Calculated properties

gas-phase oxidative addition Ir(hfac)(CO) + SiH₂Cl₂ -> Ir(SiH₂Cl)(hfac)Cl(CO) (hfac = hexafluoroacetylacetonate), hfac: hexafluoroacetylacetonate by ωB97X-D3(BJ) -> Hirshfeld charge on the Ir in the first reactant 0.16 e, Si-Cl distance (reacting bond in the second reactant) 2.04 Å, Si-Cl Mayer bond order (reacting bond in the second reactant) 1.18, Hirshfeld charge on the Si in the second reactant 0.35 e
gas-phase oxygen transfer Ir(hfac)(CO)2 + N2O → IrO(hfac)(CO)2 + N2, hfac: hexafluoroacetylacetonate by ωB97X-D3(BJ) -> Hirshfeld charge on the Ir in the first reactant 0.10 e, N-O distance (reacting bond in the second reactant) 1.18 Å, N-O Mayer bond order (reacting bond in the second reactant) 1.74, Hirshfeld charge on the N at the reaction site in the second reactant 0.22 e
Ir(acac)(cod) + SiH₂Cl₂ → IrH(SiHCl₂)(acac)(cod) (oxidative addition, gas phase), acac: acetylacetonate, cod: 1,5-cyclooctadiene by ωB97X-D3(BJ) -> Hirshfeld charge on the Ir in the first reactant 0.20 e, Si-H distance (reacting bond in the second reactant) 1.47 Å, Si-H Mayer bond order (reacting bond in the second reactant) 0.94, Hirshfeld charge on the Si in the second reactant 0.35 e